Simulation summary

Formula	System	Functional	Remark	Result
amorphous HfO2 with 6.7 OH/nm²	reaction O-H* + Hf(NO3)4 → O-Hf(NO3)3* + HNO3 at a full inhibitor layer of acetic acid (bound by AcOH + OH* → C2H3O2* + H2O; 6.7 per nm²), less one molecule per cell,, 1.19 nm² cell, gas at 10 Pa	transition-state theory on ωB97M-V//r2SCAN+rVV10	not checked against measurements; a surface atom is drawn up, over an unknown barrier; from a constrained structure, not a true saddle; one patch of a glass that a learned potential made; with estimated vibrations	log10 of the net turnover frequency in s⁻¹ at 150 °C, neglecting competing reactions -0.9; log10 of the net turnover frequency in s⁻¹ at 250 °C, neglecting competing reactions 0.7; log10 of the net turnover frequency in s⁻¹ at 350 °C, neglecting competing reactions 0.1
amorphous SiO2 with 4.1 OH per nm²	reaction O-[C3H9Si]* + Si(OH)(OtBu)3 → O-Si(OtBu)3* + [C3H9Si]OH (Si(OH)(OtBu)3 = tris(tert-butoxy)(hydroxy)silane) at a full inhibitor layer of (dimethylamino)trimethylsilane (bound by SiMe3(NMe2) + H* → SiC3H9* + C2H7N; 2.8 per nm²), less one molecule per cell,, 1.45 nm² cell, gas at 10 Pa	transition-state theory on rev-vdW-DF2//r2SCAN+rVV10	not checked against measurements; a higher saddle may lie on the way; one patch of a glass that a learned potential made; the slab has a lower form; with estimated vibrations	log10 of the net turnover frequency in s⁻¹ at 150 °C, neglecting competing reactions -35.1; log10 of the net turnover frequency in s⁻¹ at 250 °C, neglecting competing reactions -29.1; log10 of the net turnover frequency in s⁻¹ at 350 °C, neglecting competing reactions -25.0
clean TiN (100) facet	reaction [C6H5N]H* + Mn(iPr-amd)2 → [C6H5N]Mn(iPr-amd)* + HiPr-amd (Mn(iPr-amd)2 = bis(N,N'-diisopropylacetamidinato)manganese) at a full inhibitor layer of aniline (bound by aniline → C6H6N* + ½ H2; 4.5 per nm²), less one molecule per cell,, 1.78 nm² cell	r2SCAN+rVV10	not checked against measurements	energy of the adsorbed products relative to the separated reactants 1.67 eV
clean tungsten (110) surface	reaction MoO2(acac)2 → MoO(acac)2* + O* (MoO2(acac)2 = bis(acetylacetonato)dioxomolybdenum) at a full inhibitor layer of butanethiol (bound by BuSH → C4H9S* + ½ H2; 6.1 per nm²), less one molecule per cell,, 1.48 nm² cell	r2SCAN+rVV10	the inhibitors move aside, over an unknown barrier; the reference layer relaxed to a lower form	reacting Mo-O distance at the transition state 2.55 Å; reacting O-W distance at the transition state 1.99 Å